First-principles data

crystal  symmetry  system  theory  result
InSn<sub>2</sub> (001) surface  P2<sub>1</sub>, monoclinic  thickness t = 9.0 Å  DFT (PBE)  γ<sub>surf</sub> 0.36 J m-2
ordered Ga<sub>0.5</sub>Al<sub>0.5</sub>N (110) surface  P4/mmm, tetragonal  thickness t = 8.3 Å  r2SCAN+SOC  E<sub>vac</sub> − E<sub>VBM</sub> 4.43 eV